{"compound": "Si2N2O", "space_group": "Cmc21", "system": "B on Si's site next to a vacancy of N, charge 0, C1 symmetry", "method": "RPBE at r2SCAN's lattice", "B-O bond distance at the defect site [angstrom]": 1.393}